DFT results

According to ωB97M-V//ωB97X-D3(BJ), gaseous Te(OMe) (name: methoxotellurium) has a Te 5p AO contribution to the excess-electron MO (optimized anion) of 89 %, an O 2p AO contribution to the excess-electron MO (optimized anion) of 9 % and an rms radius of the added electron's orbital at the anion equilibrium geometry of 1.8 angstrom.